Computed values

Task: estimate the DFT-r2SCAN result for BeRu$_{2}$Si in Fm-3m, No. 225.
Answer: crystal density 8.63 g/cm3, energy relative to competing phases -17 meV/atom, cohesion energy 5.83 eV atom⁻¹ and density of states at the Fermi energy 0.63 per eV per atom